Formula & Case & Method & Remark & Molybdenum-fluorine distance in the transition-state geometry, for the bond that forms [angstrom] & Mo–F separation at the saddle point (shortest of 3 bonds broken in the reaction) [angstrom] & Mo–F separation at the saddle point (longest of 3 bonds broken in the reaction) [angstrom] & ω$_{imag}$ at the TS, lower bound on its absolute value [1/cm] \\
\hline
Mo(110) with 0.9 F/nm² on the terrace & etch step *MoF3 + *F → MoF4(g) (the Mo is an adatom, and takes F from the terrace), 1.12 nm^2 surface supercell & r2SCAN+rVV10 & a structure isn't fully relaxed & 2.72 & 2.18 & 2.43 & 54 \\